DFT (r2SCAN) gives zeta-V4C3 a cell parameter a of 2.908 angstrom, a lattice constant c of 27.86 angstrom, a D_calc of 5.855 g/cc, a mean nearest-neighbour (NN) spacing of 2.028 angstrom and a minimum interatomic distance of 1.990 angstrom. As measured, it has a = 2.917, c = 27.83 Å (ζ, single crystal, hexagonal cell, carbon-deficient).